Simulation summary

At the r²SCAN level, rhombohedral In1 Te2 Y1 in No. 166 shows a ΔH_f of -1.2 eV per atom.
At the HSE06 level, monoclinic ordered PbSn0.5Ge0.5Te2 in No. 8 shows a ΔH_f of -0.3 eV per atom.
According to r²SCAN+rVV10, orthorhombic As4 Cd1 Ga2 Ge1 in No. 17 has a net spin moment of 0.0 μ_B/atom.
At the r²SCAN level, trigonal N4 Ta2 Ti3 in No. 164 shows a net spin moment of 0.0 μ_B/atom.